Compound	Symmetry	Case	Functional	Magnetic moment [μB/atom]
Ti₂Cu₃	P4/nmm, No. 129	+1.12% shear strain between [100] and [001]	PBEsol	0.1
La₂Rh₄FeSb₃	P4̄m2, No. 115	-	PBEsol	0.3
VTe2	P63mc	-	rev-vdW-DF2	0.3
CrRh₂Te₄	C2/m, No. 12	-3% biaxial strain in the (100) plane	BEEF-vdW	0.4